Computed values

1. gaseous RuI(CO)3, name: tricarbonyliodoruthenium: binary-encounter-Bethe (BEB) theory on G0W0 levels//ωB97X-D3(BJ) (remark: not checked against measurements) peak electron-impact TICS 20.1 Å², position of the maximum in the electron ionisation cross-section 74 eV
2. (Ga, F) co-substituted perovskite SrTiO₃ (1 Ga on Ti sites and 1 F on O sites per 8 formula units), configuration: lowest-energy found, stress: none, space group: Pm, axes: pseudocubic (a ≤ b ≤ c): DFT-LDA (remark: the same calculation in r2SCAN+rVV10 missed its lab check; the cell is polar, so this may be a frozen ferroelectric's response; omits the quantum motion that keeps real SrTiO3 non-polar) relative contribution of the soft mode to the lattice dielectric constant along c 0.18
3. free-standing monolayer 1H-MoS2 with a vacancy of one Mo and all its six S neighbours, repeating cell of 74 sheet atoms: HSE06-D3(BJ) on r2SCAN+rVV10 geometries total magnetic moment 6 Bohr magnetons, magnitude of the strongest oppositely oriented atomic moment, PAW-sphere integration 0.21 Bohr magnetons, largest local magnetic moment (magnitude, within the PAW sphere) 1.12 Bohr magnetons, computed gap between the filled and empty levels at Γ 0.69 eV
4. CuInP₂S₆-type monolayer of AgBiP₂Se₆, uniform switching path, fixed lattice constants, at the barrier top: r2SCAN+rVV10 (remark: not checked against measurements) length of the shortest Bi–Se bond at the 6-coordinated Bi site 2.95 angstrom, maximum Bi-Se distance for Bi with 6 neighbors 2.96 angstrom, length of the shortest Ag–Se bond at the 6-coordinated Ag site 2.85 angstrom, maximum Ag-Se distance for Ag with 6 neighbors 2.89 angstrom
5. silicon-germanium bond oxidation by an aqueous etchant of H₂O₂ plus HF in the SiH₃-GeH₃ cluster used to model SiGe, 3 additional explicit water molecules, 1 M preassociated etchant, stepwise oxidation: ωB97M-V/SMD//B3LYP-D4 (remark: this method missed its lab check; ωB97M-V's barriers for Ge and SiGe are far above those from measured etch rates) Gibbs energy of activation at 25 °C taken as the largest increase from the reactants or any preceding minimum 130.7 kJ mol⁻¹, log10 of the pseudo-first-order Eyring rate constant per bond in s⁻¹ at 25 °C and 1 mol/L preassociated etchant -10.1
6. interstitial Nb in amorphous Cu₅₀Ta₅₀, atom relaxed after insertion at the largest voids, unweighted mean over sites: RPBE on r2SCAN geometries (remark: not checked against measurements; a learned potential made the glass) solution energy with bulk niobium as the reference state 0.63 eV
7. gas-phase dissociative ionization e⁻ + VO(OEt)3 → VO(OEt)2 + OEt⁺ (rearranged) + 2 e⁻: r2SCAN-D4//ωB97X-D3(BJ) (remark: not checked against measurements) reaction threshold energy from thermochemistry at 0 K 10.21 eV
8. one Pb atom on free-standing nanoporous graphene with a F-terminated one-ring pore (6 C atoms removed, 6 rim atoms each bonded to one F): rev-vdW-DF2 on r2SCAN+rVV10 geometries (remark: the same calculation in r2SCAN+rVV10 missed its lab check; a lower state that displaces an atom of the sheet isn't counted) adsorption energy at the most stable site, relative to the isolated atom (positive = bound) 0.72 eV, energy relative to an adatom on the pristine sheet at its deepest site -0.25 eV
9. GeS₂ (amorphous), reaction S-S + H2O → S-OH + H-S of one molecule with one S-S bond, at a representative 2.02 Å bond whose attacked S binds 1 S and 1 Ge and whose leaving S binds 1 S and 1 Ge at 105° to the bond: PBE0-D3(BJ) on r2SCAN+rVV10 geometries (remark: a learned potential made the glass; the highest of 2 saddles) computed HOMO–LUMO gap of the transition-state cell at Γ 2.99 eV
10. the reaction Rh(CH2CHCH2)(CO)2* + O* → Rh(CH2CHCH)(CO)2* + OH* on Rh(211) precovered with 7.5 O per nm², 1.07 nm² cell: RPBE//rev-vdW-DF2 (remark: the layer rearranges into a higher form than its reference, and a lower one may exist) ΔE‡ from the separately adsorbed reactants 1.03 eV
11. one adsorbed Pd atom on an Zn(0001) substrate: transition-state theory on PBEsol with r2SCAN+rVV10's prefactor (remark: the same calculation in r2SCAN+rVV10 missed its lab check on barriers; only a scale, as the barrier is under 3 kT) surface-diffusion hop rate per path, lowest-barrier direction, 25 °C 3.2e+11 s⁻¹, surface-diffusion hop rate per path, lowest-barrier direction, 100 °C 4.6e+11 s⁻¹, surface-diffusion hop rate per path, lowest-barrier direction, 250 °C 7.2e+11 s⁻¹, surface-diffusion hop rate per path, lowest-barrier direction, 400 °C 9.1e+11 s⁻¹
12. amorphous Al2O3 between TiN(001) electrodes, O atom (bonded to 3 Al at 1.73 to 1.82 Å; 2.7 Å from the defect's centre; 3.8 Å into the amorphous Al2O3 from the electrode's outer plane) at interstitial O (1.9 Å into the amorphous Al2O3 from the electrode's outer plane) in a stack: LAK ΔSCF on r2SCAN geometries (remark: atoms' shifts narrowly missed their lab check; one small model of the interface; the stack has a lower, rebuilt form; includes a wider rearrangement of the stack; the shift's zero is unsure by a few tenths of an eV) ΔBE(O 1s) vs. the defect-free a-Al₂O₃ average at 3–5.5 Å from the metal -0.17 eV
13. reaction Si(SiH₃)F₂-SiH₃ + H₃PO₄ (Si-Si cleavage, aqueous, Si cluster model), plus 3 explicit H2O, etchant conc. 1 M, proceeding associatively: PBE0-D3(BJ)/SMD//B3LYP-D4 (remark: this method missed its lab check) relative Gibbs energy of the intermediate adduct (25 °C, separated reactants taken as zero) 16.8 kJ mol⁻¹
14. gaseous SiH2IOOH: ωB97X-D3(BJ) permanent electric dipole moment (μ) 0.47 D
15. α-cristobalite SiO₂(101) with a single-silanol density of 4.9 nm⁻², band of the O-H stretch of weakly hydrogen-bonded OH bonded to B (one mode per cell) at the reacting site before the step B-O-H* + HfCl4 → B-O-HfCl3* + HCl (earlier: BCl3 binds at O-H and loses Cl as HCl, then H2O replaces the grafted group's Cl with OH, releasing HCl (twice)), supercell cross-section 1.6 nm²: GGA-PBEsol (remark: not checked against measurements) infrared intensity I⊥ (per cell, field perpendicular to the surface plane) 38 km/mol
16. cubic yttria, Zn substitutional on Y (Zn_Y), charge -2, spin 1/2, on the Y site with 6 O at a mean 2.28 Å, about C1 symmetry, nucleus: Y with 6 O at 2.29 to 2.32 Å, 3.12 Å from the atom with the most spin: PBEsol on HSE06 geometries (remark: this charge is never the stable one) atomic spin population (Voronoi partitioning) 0.089 electrons